formula, symmetry, theory, average volume per atom [Å^3/atom]
AlAs2Ga2N, "Cm, monoclinic", DFT-r2SCAN, 18.2